Simulation summary

ErCuSi (space group P6₃/mmc) was studied in r²SCAN, where its width of hyperbolic range equals 0.18 eV and its mean interband ε2 from 800 to 2500 nm equals 31.
Ni5HfO4(BO3)2 (space group Pnma) was studied in r²SCAN+U, where its energy above hull equals 0.0 meV/atom, its density equals 6.17 g/cm³ and its formation energy with spin-orbit coupling equals -2.087 eV/atom.
Within r²SCAN, Ca₂Zn₄Ga₃Al (space group P-4m2) is found to have an elastic constant (C11) of 116 GPa, an elastic constant (C12) of 20.9 GPa, an elastic constant (C13) of 55.2 GPa, an elastic constant (C33) of 106 GPa, an elastic constant (C44) of 42.1 GPa and an elastic constant (C66) of 37.3 GPa.
Hf₂Ni₃Ag (space group P4mm) was studied in r²SCAN, where its states at Fermi level with spin-orbit coupling equals 0.38 per eV per atom.
Tl3NpSe4 (space group C2/c) was studied in r²SCAN+rVV10, where its mean Bader charge (Tl) equals 0.58 e, its mean Bader charge (Np) equals 1.88 e and its mean Bader charge (Se) equals -0.91 e.
Within r²SCAN+rVV10, Sn₆PSe₃S₂ (space group C2/m) is found to have a reflectance (450 nm) of 66 %, a reflectance (550 nm) of 62 %, a reflectance (633 nm) of 57 % and a reflectance (650 nm) of 57 %.
Within r²SCAN, LaO₂ (space group P-1) is found to have a volume of 16.4 Å³/atom.
Within r²SCAN, LaFe2C2 (space group I4/mmm) is found to have a net moment of 0.00 μB/atom.
V6MnGa (space group Pm-3) was studied in r²SCAN, where its shear modulus equals 97.0 GPa, its Young's modulus equals 244 GPa, its Poisson ratio equals 0.26, its density equals 6.78 g/cm³, its hydrostatic bulk modulus equals 167 GPa and its universal anisotropy index equals 0.08.
Li2CeNpS4 (space group P2/m) was studied in r²SCAN shifted to the HSE06 gap, where its refractive index at 589 nm (nearly perpendicular to the bc plane) equals 2.48, its refractive index at 589 nm (along b) equals 2.88 and its refractive index at 589 nm (at 4° from c) equals 3.17.
La4UN5 (space group I4) was studied in r²SCAN, where its volume equals 17.5 Å³/atom.
NbPd₅Zn₄ (space group P4/mmm) was studied in r²SCAN, where its unscreened plasma energy of free electrons equals 5.55 eV, its least unscreened plasma energy over polarisations equals 5.45 eV, its plasmonic quality −ε1/ε2 at 633 nm equals 0.63, its sunlight absorbed by an opaque piece equals 34 %, its daylight through a 10 nm film equals 30 % and its width of hyperbolic range equals 0.00 eV.
Within HSE, C₆H₁₈SSi₂ (space group C2/c) is found to have a computed least direct gap of 5.87 eV and a computed band gap with spin-orbit coupling of 5.87 eV.
Within r²SCAN, NiRhPdGa (space group F-43m) is found to have a plasma frequency of 4.43 eV, a rms Fermi velocity of 3.06 ×10⁵ m/s, a resistivity times mean free path of 11.3 ×10⁻¹⁶ Ω m² and a spin polarisation of current of 55 %.
Ni3Ga (space group I4/mmm) was studied in r²SCAN, where its states at the Fermi level per eV per atom of its element (Ni 3d) equals 1.65, its states at the Fermi level per eV per atom of its element (Ga 4s) equals 0.041 and its states at the Fermi level per eV per atom of its element (Ga 4p) equals 0.22.
Within r²SCAN, TaRhIrAl (space group I-4m2) is found to have a mean interband ε2 from 800 to 2500 nm of 25.
Mg₃Pt₄Sn (space group I4/mmm) was studied in r²SCAN, where its mean Bader charge (Mg) equals 1.63 e, its mean Bader charge (Pt) equals -1.40 e and its mean Bader charge (Sn) equals 0.72 e.
Within HSE, CaBiTeO₆ (space group P-31c) is found to have a computed least direct gap of 2.11 eV.
SrIr₃Al₂ (space group P6/mmm) was studied in r²SCAN, where its width of hyperbolic range equals 0.00 eV and its mean interband ε2 from 800 to 2500 nm equals 40.
Within HSE, Cs₂PaS₃ (space group Cmcm) is found to have a computed least direct gap of 1.89 eV.
Within r²SCAN, Y₄GaSbS₉ (space group Aea2) is found to have a hydrostatic bulk modulus of 60.9 GPa.
Within r²SCAN+rVV10, Cs₂KBiCl₆ (space group P2₁/c) is found to have an energy of formation of -1.95 eV/atom.
BaZn₂GaAl (space group I4mm) was studied in r²SCAN, where its absorption of a small sphere in water (400 to 700 nm) equals 15 μm²/μm³ and its absorption of a small sphere in water (700 to 1350 nm) equals 7.9 μm²/μm³.
Ba₄Cu₃Zn (space group Pmm2) was studied in r²SCAN, where its elastic constant (C11) equals 43.3 GPa, its elastic constant (C12) equals 6.0 GPa, its elastic constant (C13) equals 7.4 GPa, its elastic constant (C22) equals 32.7 GPa, its elastic constant (C23) equals 11.1 GPa and its elastic constant (C33) equals 9.5 GPa.
Within r²SCAN, YNiPdGe2 (space group I-4m2) is found to have a states at the Fermi level per eV per atom of its element (Y 4d) of 0.72, a states at the Fermi level per eV per atom of its element (Ni 3d) of 0.90, a states at the Fermi level per eV per atom of its element (Pd 4d) of 0.34, a states at the Fermi level per eV per atom of its element (Ge 4s) of 0.042 and a states at the Fermi level per eV per atom of its element (Ge 4p) of 0.34.
Within r²SCAN shifted to the HSE06 gap, Cs₃Bi(PO₄)₂ (space group P-3m1) is found to have an onset of direct absorption at 1 per μm of 5.91 eV, a computed onset above band gap of 0.80 eV, an onset of direct absorption at 10 per μm of 6.13 eV, a direct absorption at 589 nm of 0.00 per μm and an efficiency of an ideal solar cell 0.5 μm thick by direct absorption of 0.0 %.
Within r²SCAN, La₃Pd₇B₂ (space group R-3m) is found to have an electrons per atom (filled shells, La 5d) of 2.1, a band centre from the Fermi level (filled shells, La 5d) of -2.68 eV, an electrons per atom (filled shells, La 4f) of 0.2, a band centre from the Fermi level (filled shells, La 4f) of -2.34 eV, an electrons per atom (filled shells, Pd 4d) of 9.1 and a band centre from the Fermi level (filled shells, Pd 4d) of -3.72 eV.
Within HSE, RbWAsO₆ (space group P312) is found to have a computed band gap of 3.39 eV.
LiCuGeF₆ (space group P-31c) was studied in r²SCAN with spin–orbit coupling, where its valence spin splitting equals 0.00 meV, its valence spin splitting coefficient α equals 0.00 eV Å, its conduction spin splitting equals 0.00 meV and its conduction spin splitting coefficient α equals 0.00 eV Å.
RbLa(SO₄)₂ (space group P2/c) was studied in r²SCAN, where its electrons per atom (filled shells, S 3p) equals 1.2, its band centre from the valence band top (filled shells, S 3p) equals -5.78 eV, its electrons per atom (filled shells, O 2p) equals 4.8 and its band centre from the valence band top (filled shells, O 2p) equals -2.49 eV.
Within r²SCAN, RhPtZnAl (space group P4mm) is found to have a unscreened plasma energy of free electrons of 5.31 eV, a least unscreened plasma energy over polarisations of 4.28 eV, a lowest plasmon of 19.73 eV, a plasmonic quality −ε1/ε2 at 633 nm of 0.19, a sunlight absorbed by an opaque piece of 39 % and a daylight through a 10 nm film of 31 %.
Within r²SCAN, YbAcON (space group Pca2₁) is found to have an electron density of states mass of 1.4 m_e, an effective density of conduction states at 300 K of 4.1e+19 per cm³, a distance to the next conduction band of 0.00 eV, a hole density of states mass of 46 m_e, an effective density of valence states at 300 K of 7.9e+21 per cm³ and a distance to the next valence band of 0.00 eV.